When Y on Al's site next to a vacancy of N in wurtzite AlN [P63mc] (charge -2, spin 1/2, about Cs symmetry, nucleus: N with 4 Al at 1.86 to 1.94 Å, 4.19 Å from the atom with the most spin, mean of 2 alike) is calculated with r2SCAN on HSE06 geometries (remark: in a test radical the isotropic part was over 25% off the all-electron value), the isotropic ¹⁴N hyperfine coupling a is 5.56 MHz and the axial ¹⁴N hyperfine coupling b (A∥ = a + 2b) is 0.76 MHz. When the Mg_Ga–Mg_Ga pair in GaN (gallium nitride) (charge -1, spin 1/2, about Cs symmetry, nucleus: N with 2 Ga at 1.93 Å and 2 Mg at 2.10 to 2.14 Å, with the most spin) is calculated with DD-PBE0 on HSE06 geometries, the isotropic ¹⁴N hyperfine coupling a is 16.7 MHz, the axial ¹⁴N hyperfine coupling b (A∥ = a + 2b) is 30.9 MHz, the quadrupole coupling eQVzz/h of ¹⁴N is 4.23 MHz and the net spin on the atom (in its Voronoi cell) is 0.659 electrons.